First-principles data

AsBiLa$_{6}$P$_{4}$ (C2/m, monoclinic) / MS2 / near-Fermi-level density of states (DOS, window half-width ≈ 0.4 eV): 0.175 states/eV per atom